First-principles data

LaAuO3 (Ama2) by r²SCAN => one-third of the trace of the high-frequency dielectric tensor 5.257, n_∞ (orientational average) 2.293
AlGaAg2O4 (Pmma) by GGA-PBEsol (remark: doubtful) => one-third of the trace of the high-frequency dielectric tensor 6.162, average lattice thermal conductivity at 300 K 21.79 W m⁻¹ K⁻¹, isotopically pure lattice thermal conductivity κ_pure at 300 K, averaged over x, y and z 22.11 W m⁻¹ K⁻¹, n_∞ (orientational average) 2.482
TaCu3Se3Te (R3m) by r²SCAN => one-third of the trace of the high-frequency dielectric tensor 7.044, n_∞ (orientational average) 2.654
Al3AsSb2 (Pmm2) by GGA-PBEsol (remark: doubtful) => one-third of the trace of the high-frequency dielectric tensor 11.43, average lattice thermal conductivity at 300 K 24.86 W m⁻¹ K⁻¹, isotopically pure lattice thermal conductivity κ_pure at 300 K, averaged over x, y and z 25.20 W m⁻¹ K⁻¹, n_∞ (orientational average) 3.381